LAK predicts that Au2 Mo1 Pt2 in P-3m1 has a density of states within about 0.2 eV of the Fermi energy of 0.755 states/eV per atom. HSE06 predicts that Mo1 Ta4 W5 in P4/mmm has a K_0 of 273 GPa.